DFT results

vdW-DF3-opt2 predicts that half-Heusler TiRhBi has a calculated electronic band gap of 0.74 eV.
r²SCAN predicts that Hf6CNO in P312 (-4.5% uniaxial strain along [1-100]) (remark: without LO-TO splitting) has a maximum zone-center phonon frequency (no LO-TO splitting) of 624 cm-1.
PBEsol+D3 predicts that ZnIn<sub>2</sub>SnO<sub>6</sub> in No. 146 (-2.4% [0001] uniaxial strain) has an atomic volume of 12.0 Å^3/atom.
LDA+SOC predicts that HfCo<sub>2</sub>Au in No. 123 has a density of states within about 0.4 eV of the Fermi energy of 0.863 states/eV per atom, a largest atomic spin magnetic moment of 0.495 μ_B and a maximum magnitude of the site-projected orbital moment of 0.029 μ_B.
GGA-PBEsol gives GaAl<sub>4</sub>As<sub>3</sub>Sb<sub>2</sub> in No. 160 an atomic volume of 25.2 Å^3/atom.
HSE06+D3(BJ) predicts that WTiSe3Te in P3m1 (-4.5% biaxial strain in the (0001) plane, other dimensions held) has a density of states within about 0.4 eV of the Fermi energy of 0.259 states/eV per atom, a strain energy of 47.53 meV atom⁻¹ and an average in-plane stress (tensile positive) of -9.005 GPa.
SevenNet-l3i5 (machine-learned potential) predicts that Zr6InAl in Pm-3 has a longitudinal wave velocity of the polycrystalline aggregate of 4.181 km/s, a transverse elastic wave velocity in the polycrystal of 1.817 km/s and a Debye temperature derived from elastic moduli of 218.8 K.
AM05 predicts that HfPd<sub>6</sub>Cd in No. 123 has a ΔH<sub>f</sub> of -0.60 eV/atom.
HSE predicts that Hf<sub>2</sub>ZrTi<sub>3</sub>N<sub>6</sub> in No. 12 has an atomic volume of 10.5 Å^3/atom.
HSE gives FeAlGe in No. 129 ([110]–[001] shear strain: +2.25%) a calculated electronic band gap of 0.00 eV.
r²SCAN predicts that La2Sc2Si2N in I4/mmm has a density of states within about 0.2 eV of the Fermi energy of 0.846 states/eV per atom.
rVV10 predicts that SnSiC in No. 164 (+3% [1-100] uniaxial strain) has a density of states within about 0.2 eV of the Fermi energy of 0.106 states/eV per atom.
r²SCAN gives CsRbCa2As2 in P4mm an atomic volume of 36.3 Å^3/atom.
GW (G0W0 from r2SCAN) predicts that HgCd<sub>3</sub>S<sub>2</sub>Se<sub>2</sub> in No. 25 (same cell size and shape as HgMg<sub>3</sub>S<sub>2</sub>Se<sub>2</sub>) has a calculated electronic band gap of 1.27 eV.
DFT-LDA predicts that HfZr<sub>2</sub>Ti<sub>3</sub>Al<sub>6</sub> in No. 12 has a density of states within about 0.4 eV of the Fermi energy of 0.829 states/eV per atom.
HSE gives PtSi<sub>4</sub>C<sub>4</sub>Sn in No. 156 a density of states within about 0.2 eV of the Fermi energy of 0.136 states/eV per atom.